Computed values

Crystal; Space group; Method; Result
SrPt2ZnAl; I-4m2; DFT (r2SCAN); "electrons per atom (filled shells, Pt 5d) 9.3; band centre from the Fermi level (filled shells, Pt 5d) -3.42 eV; electrons per atom (filled shells, Zn 3d) 10; band centre from the Fermi level (filled shells, Zn 3d) -7.34 eV; electrons per atom (filled shells, Al 3p) 2.4; band centre from the Fermi level (filled shells, Al 3p) -3.66 eV"
MgRhPt2; P4/mmm; DFT (r2SCAN); "electrons per atom (filled shells, Rh 4d) 8.5; band centre from the Fermi level (filled shells, Rh 4d) -2.31 eV; electrons per atom (filled shells, Pt 5d) 9.0; band centre from the Fermi level (filled shells, Pt 5d) -3.54 eV"
Zr2NbMoC4; R3m; DFT (r2SCAN); "electrons per atom (filled shells, Zr 4d) 2.8; electrons per atom (filled shells, Nb 4d) 3.8; electrons per atom (filled shells, Mo 4d) 4.8; electrons per atom (filled shells, C 2p) 3.3; band centre from the Fermi level (filled shells, C 2p) -3.82 eV"
Ag2HgSeCl2; Cmc2_1; r2SCAN+rVV10; "electrons per atom (filled shells, Cl 3p) 5.6; band centre from the valence band top (filled shells, Cl 3p) -2.99 eV"
Ag4Zn; I4/m; DFT (r2SCAN); "electrons per atom (filled shells, Ag 4d) 9.9; band centre from the Fermi level (filled shells, Ag 4d) -4.96 eV; electrons per atom (filled shells, Zn 3d) 10; band centre from the Fermi level (filled shells, Zn 3d) -7.67 eV"
CrB-type YSi; Cmcm; DFT (r2SCAN); "electrons per atom (filled shells, Y 4d) 2.2; band centre from the Fermi level (filled shells, Y 4d) -2.12 eV; electrons per atom (filled shells, Si 3p) 3.0; band centre from the Fermi level (filled shells, Si 3p) -3.04 eV"
C7H5Br2O2Re; P2_1/m; r2SCAN+rVV10; "electrons per atom (filled shells, O 2p) 4.4; band centre from the valence band top (filled shells, O 2p) -6.43 eV; electrons per atom (filled shells, Br 4p) 5.4; band centre from the valence band top (filled shells, Br 4p) -1.86 eV"
Ce4Mo4Al7C3; P-1; DFT (r2SCAN); "electrons per atom (filled shells, Al 3p) 2.1; band centre from the Fermi level (filled shells, Al 3p) -2.78 eV; electrons per atom (filled shells, C 2p) 3.0; band centre from the Fermi level (filled shells, C 2p) -4.27 eV"
Ba2ZnSb2; Cmc2_1; r2SCAN+rVV10; "electrons per atom (filled shells, Sb 5p) 4.8; band centre from the valence band top (filled shells, Sb 5p) -1.60 eV"
HfAgB; P-3m1; DFT (r2SCAN); "electrons per atom (filled shells, Hf 5d) 3.0; band centre from the Fermi level (filled shells, Hf 5d) -2.73 eV; electrons per atom (filled shells, Ag 4d) 9.8; band centre from the Fermi level (filled shells, Ag 4d) -4.88 eV; electrons per atom (filled shells, B 2p) 2.5; band centre from the Fermi level (filled shells, B 2p) -4.99 eV"
La2Co2PdP4; P-4m2; DFT (r2SCAN); "electrons per atom (filled shells, La 5d) 2.2; electrons per atom (filled shells, La 4f) 0.2; band centre from the Fermi level (filled shells, La 4f) -1.95 eV; electrons per atom (filled shells, Co 3d) 7.9; band centre from the Fermi level (filled shells, Co 3d) -2.00 eV; electrons per atom (filled shells, Pd 4d) 9.2"
Rh3InSnS2; R-3m; DFT (r2SCAN); "electrons per atom (filled shells, Sn 5s) 1.5; band centre from the valence band top (filled shells, Sn 5s) -7.38 eV; electrons per atom (filled shells, Sn 5p) 2.2; band centre from the valence band top (filled shells, Sn 5p) -3.78 eV; electrons per atom (filled shells, S 3p) 4.4; band centre from the valence band top (filled shells, S 3p) -4.51 eV"